DFT results

r2SCAN+rVV10 run on nonpolar o-phase (Pbcn) HfO2 (100) film with 6 layers of metal ions and vacuum on both sides, clean surfaces, biaxial strain ε = -3%, indices of the 4.9 × 5.7 × 5.2 Å bulk cell (remark: not checked against measurements) finished: energy of the corresponding bulk at the same strain with respect to unstrained monoclinic (P21/c) bulk = 154.1 meV per cation